[transition-state theory on optB88-vdW//r2SCAN+rVV10 (no better than guessing on published processes)] bare Cu(111) versus methylated amorphous SiO2 (a model of SiOCH), with 2.8 Si-CH3 and 1.4 OH per nm², initial uptake of bis(ethylcyclopentadienyl)ruthenium after the inhibitor benzenethiol (100 Pa; a full layer wherever it stays), precursor partial pressure 10 Pa (remark: r2SCAN+rVV10 missed its lab check on sticking probabilities; first steps on ideal surfaces, not a film's selectivity; one patch of a glass that a learned potential made; the limits are for a further step that takes 1 s or no time; the slab may have a lower form; this approach missed its lab check on selectivity; uptake on Cu(111) is rough; uptake on SiOCH may be too high): lower bound on the uptake rate on Cu(111) relative to that on SiOCH at 150 °C, as log10 = -22.4, lower bound on the uptake rate on Cu(111) relative to that on SiOCH at 250 °C, as log10 = -15.9, upper limit of log10 of the uptake rate on Cu(111) over that on SiOCH at 150 °C = -5.7, upper limit of log10 of the uptake rate on Cu(111) over that on SiOCH at 250 °C = -5.4